Simulation summary

C15H14O3 (Pc) / HSE06 / theoretical least direct gap: 3.05 eV / theoretical band gap with spin-orbit coupling: 3.03 eV